When a Ti-on-Nb substitution (Ti_Nb) in β-NbON is calculated with r²SCAN with HSE06 band edges, the unpaired electrons (charge 0) is 1 and the unpaired electrons (charge -1) is 0.00.